optB88-vdW on rev-vdW-DF2 geometries predicts that an ordered monolayer of the amine C8H19N (R-NH2 → RNH2*, R = octyl) on adsorbate-free wurtzite-structure ZnO(10-10) (remark: not checked against measurements; a small difference, which magnifies errors) has an incremental reaction energy per added molecule (2.98 → 3.98 nm⁻², negative if exothermic) of -1.9 eV and an incremental reaction energy per added molecule (3.98 → 4.47 nm⁻², negative if exothermic) of -1.6 eV.

RPBE ΔSCF on r²SCAN+rVV10 geometries predicts that an O atom (in C10H9Co2O4; bonded to C; O-C 1.17 Å; one of 2 alike) of reacted dicobalt hexacarbonyl tert-butylacetylene (split into C10H9Co2O4 (on Ir), 2 × CO (on Ir) and H (on Ir)) on bare Ir(111) (coverage 0.63 per nm²) (remark: not checked against measurements; other products may be lower) has a ΔEB(O 1s) + Φ(adsorbate-free surface), relative to gaseous Co2(CO)6(HC≡CtBu), O bonded to C of -3.04 eV.

ωB97M-V/C-PCM//B3LYP-D4 predicts that the aqueous oxidation of the Si-Si bond of Si(SiH3)2F-SiH3 (a cluster model of silicon) by ClO⁻ (3 further explicit waters, etchant at 1 mol/L, multistep oxidation) (remark: this method missed its lab check; rough, as its top isn't a saddle; only the oxidant's O transfer was searched, and its Cl transfer may be much faster) has a ΔG‡(25 °C, largest rise from reactants or any earlier minimum) of 33.2 kJ/mol and a common logarithm of the transition-state theory (TST) rate per bond per second in 1 molar etchant at 25 °C of 7.0.

DFT-HSE06 predicts that the (Ge_{Al} + La_{Al}) complex in alpha-aluminum(III) oxide (charge 0, spin 1/2, about C1 symmetry, nucleus: O with 3 Al at 1.87 to 2.00 Å and 1 Ge at 2.15 Å, 2.15 Å from the atom with the most spin) (remark: this charge is never the stable one) has a ¹⁷O Fermi contact term of -45.9 MHz, a ¹⁷O anisotropic hfi parameter (A∥ − a)/2 of -9.01 MHz, a ¹⁷O CQ of 2.29 MHz, an asymmetry parameter η of 0.21, a N↑ − N↓ in the atom's Voronoi cell of 0.054 electrons and a s-orbital spin population in the atom's PAW sphere of 0.005 electrons.